A sodium-for-gallium substitution in luzonite-type Ga₃AlAs₄ (chemically ordered alloy) was studied in DD-RSH-CAM, where its 0–0 transition energy for electron capture starting from charge state -1 equals 1.17 eV, its relaxation energy E_rel (electron capture, initial charge -1) equals 0.21 eV, its average phonon energy ⟨ħω⟩ for electron trapping at a defect of charge -1 equals 22 meV, its lower limit of the Huang-Rhys parameter for electron capture at q = -1 equals 9.3, its classical barrier for electron capture by multiphonon emission at a center of charge -1 equals 1.11 eV and its emission peak energy for radiative electron capture in charge state -1 equals 0.96 eV.
A lead-for-molybdenum substitution in rhombohedral MoS₂ was studied in DD-RSH-CAM, where its ZPL energy for hole capture by the -2 charge state equals 0.76 eV, its lattice relaxation energy for hole capture by the -2 charge state equals 0.04 eV, its photoluminescence peak energy for radiative recombination of a valence-band hole with the defect in charge state -2 equals 0.72 eV and its emission FWHM at 300 K for hole capture in charge state -2 equals 0.10 eV.
Within DFT-HSE06, a gold-for-carbon substitution in Si₂CN₄ (No. 41) is found to have a ZPL energy for hole capture by the -2 charge state of 3.24 eV, a lattice relaxation energy for hole capture by the -2 charge state of 0.98 eV, an average vibrational quantum for hole capture by a center of charge -2 of 77 meV, a classical barrier for nonradiative hole capture in charge state -2 of 1.30 eV, a photoluminescence peak energy for radiative recombination of a valence-band hole with the defect in charge state -2 of 2.26 eV and an emission FWHM at 300 K for hole capture in charge state -2 of 0.68 eV.
Within r2SCAN with HSE06 band edges, a cobalt-for-aluminum substitution in Al₇BN₈ (No. 8) (ordered alloy, Wyckoff position 4b, coordinated by 4 N at an average distance of 1.90 Å) (remark: this method missed its lab check on levels) is found to have a 0–0 transition energy for electron capture starting from charge state 0 of 2.74 eV, a relaxation energy E_rel (electron capture, initial charge 0) of 0.59 eV, an average phonon energy ⟨ħω⟩ for electron trapping at a defect of charge 0 of 92 meV, a lower limit of the Huang-Rhys parameter for electron capture at q = 0 of 6.4, a classical barrier for electron capture by multiphonon emission at a center of charge 0 of 1.95 eV and a PL FWHM (300 K, electron capture, initial charge 0) of 0.56 eV.
An iron-for-germanium substitution in rutile GeO₂ was studied in DFT-HSE06 (remark: this method missed its lab check on levels), where its 0–0 transition energy for electron capture starting from charge state +1 equals 3.55 eV, its relaxation energy E_rel (electron capture, initial charge +1) equals 0.68 eV, its average phonon energy ⟨ħω⟩ for electron trapping at a defect of charge +1 equals 77 meV, its lower limit of the Huang-Rhys parameter for electron capture at q = +1 equals 8.8, its classical barrier for electron capture by multiphonon emission at a center of charge +1 equals 3.06 eV and its emission peak energy for radiative electron capture in charge state +1 equals 2.88 eV.
A sodium-for-aluminum substitution in InAl₃P₄ (No. 215) (chemically ordered alloy) was studied in DFT-HSE06, where its 0–0 transition energy for electron capture starting from charge state -1 equals 1.38 eV, its relaxation energy E_rel (electron capture, initial charge -1) equals 0.32 eV, its average phonon energy ⟨ħω⟩ for electron trapping at a defect of charge -1 equals 33 meV, its lower limit of the Huang-Rhys parameter for electron capture at q = -1 equals 9.6, its classical barrier for electron capture by multiphonon emission at a center of charge -1 equals 0.87 eV and its emission peak energy for radiative electron capture in charge state -1 equals 1.06 eV.
A tin-for-phosphorus substitution in Ga₃AlP₄ (No. 215) (chemically ordered alloy) was studied in DD-RSH-CAM (remark: this method missed its lab check on levels), where its 0–0 transition energy for electron capture starting from charge state 0 equals 1.55 eV, its relaxation energy E_rel (electron capture, initial charge 0) equals 0.32 eV, its average phonon energy ⟨ħω⟩ for electron trapping at a defect of charge 0 equals 36 meV, its lower limit of the Huang-Rhys parameter for electron capture at q = 0 equals 8.9, its classical barrier for electron capture by multiphonon emission at a center of charge 0 equals 1.17 eV and its emission peak energy for radiative electron capture in charge state 0 equals 1.23 eV.
A lithium-for-gallium substitution in GaAl₃P₄ (No. 215) (chemically ordered alloy) was studied in DD-RSH-CAM (remark: not converged with the cell's size), where its 0–0 transition energy for electron capture starting from charge state -1 equals 1.53 eV, its relaxation energy E_rel (electron capture, initial charge -1) equals 0.42 eV, its average phonon energy ⟨ħω⟩ for electron trapping at a defect of charge -1 equals 38 meV, its lower limit of the Huang-Rhys parameter for electron capture at q = -1 equals 11.0, its classical barrier for electron capture by multiphonon emission at a center of charge -1 equals 0.74 eV and its emission peak energy for radiative electron capture in charge state -1 equals 1.11 eV.
Interstitial H in Bi3SbTe6 (R-3m) (an ordered alloy) was studied in r2SCAN+rVV10 with HSE06 band edges (remark: a lower state may be missing; this method missed its lab check on levels), where its 0–0 transition energy for electron capture starting from charge state 0 equals 0.45 eV and its relaxation energy E_rel (electron capture, initial charge 0) equals 0.53 eV.
Within DFT-HSE06, the potassium interstitial in tetragonal perovskite PbTiO₃ (remark: a lower state may be missing; this method missed its lab check on levels) is found to have a ZPL energy for hole capture by the 0 charge state of 2.75 eV, a lattice relaxation energy for hole capture by the 0 charge state of 0.76 eV, an average vibrational quantum for hole capture by a center of charge 0 of 78 meV, a lower-bound Huang-Rhys factor for capture of a hole by the defect with charge 0 of 9.7, a classical barrier for nonradiative hole capture in charge state 0 of 1.32 eV and a photoluminescence peak energy for radiative recombination of a valence-band hole with the defect in charge state 0 of 1.99 eV.
Within DFT-HSE06, a ruthenium-for-zirconium substitution in PbZrO₃ (No. 55) is found to have a ZPL energy for hole capture by the -1 charge state of 2.12 eV, a lattice relaxation energy for hole capture by the -1 charge state of 0.83 eV, an average vibrational quantum for hole capture by a center of charge -1 of 70 meV, a lower-bound Huang-Rhys factor for capture of a hole by the defect with charge -1 of 11.8, a classical barrier for nonradiative hole capture in charge state -1 of 0.49 eV and a photoluminescence peak energy for radiative recombination of a valence-band hole with the defect in charge state -1 of 1.28 eV.
Within DD-RSH-CAM, a bismuth-for-aluminum substitution in In₃AlAs₄ (No. 215) (chemically ordered alloy) is found to have a ZPL energy for hole capture by the 0 charge state of 0.75 eV, a lattice relaxation energy for hole capture by the 0 charge state of 0.13 eV, an average vibrational quantum for hole capture by a center of charge 0 of 22 meV, a lower-bound Huang-Rhys factor for capture of a hole by the defect with charge 0 of 5.8, a classical barrier for nonradiative hole capture in charge state 0 of 0.78 eV and a photoluminescence peak energy for radiative recombination of a valence-band hole with the defect in charge state 0 of 0.62 eV.
An arsenic-for-selenium substitution in MgZn₇Se₈ (No. 216) (ordered alloy, 16e Wyckoff site, 4-fold Zn coordination, average bond length 2.47 Å) was studied in DFT-HSE06 (remark: not checked against measurements), where its 0–0 transition energy for electron capture starting from charge state 0 equals 1.83 eV, its relaxation energy E_rel (electron capture, initial charge 0) equals 0.38 eV, its average phonon energy ⟨ħω⟩ for electron trapping at a defect of charge 0 equals 24 meV, its lower limit of the Huang-Rhys parameter for electron capture at q = 0 equals 15.6, its classical barrier for electron capture by multiphonon emission at a center of charge 0 equals 1.37 eV and its emission peak energy for radiative electron capture in charge state 0 equals 1.45 eV.
Within DFT-HSE06, the palladium interstitial in Ge₄SeS₃ (No. 2) (chemically ordered alloy) (remark: a lower state may be missing; a charge may not be stable; this method missed its lab check on levels) is found to have a 0–0 transition energy for electron capture starting from charge state +1 of 1.28 eV, a relaxation energy E_rel (electron capture, initial charge +1) of 0.36 eV, an emission peak energy for radiative electron capture in charge state +1 of 0.92 eV and a PL FWHM (300 K, electron capture, initial charge +1) of 0.33 eV.
Within r2SCAN with HSE06 band edges, a rhenium-for-hafnium substitution in HfZrO₄ (No. 4) (chemically ordered alloy) is found to have a ZPL energy for hole capture by the 0 charge state of 3.04 eV, a lattice relaxation energy for hole capture by the 0 charge state of 1.23 eV, an average vibrational quantum for hole capture by a center of charge 0 of 60 meV, a lower-bound Huang-Rhys factor for capture of a hole by the defect with charge 0 of 20.5, a classical barrier for nonradiative hole capture in charge state 0 of 0.67 eV and an emission FWHM at 300 K for hole capture in charge state 0 of 0.71 eV.
Within DD-RSH-CAM, a strontium-for-aluminum substitution in InAl₃As₄ (No. 215) (chemically ordered alloy) (remark: this method missed its lab check on levels) is found to have a 0–0 transition energy for electron capture starting from charge state 0 of 1.70 eV, a relaxation energy E_rel (electron capture, initial charge 0) of 0.19 eV, an average phonon energy ⟨ħω⟩ for electron trapping at a defect of charge 0 of 26 meV, a classical barrier for electron capture by multiphonon emission at a center of charge 0 of 2.95 eV, an emission peak energy for radiative electron capture in charge state 0 of 1.51 eV and a PL FWHM (300 K, electron capture, initial charge 0) of 0.24 eV.